First-principles data

SrO2 [Cmcm, #63]
functional: BEEF-vdW
relative total energy (C2/c phase taken as zero): 46.24 meV atom⁻¹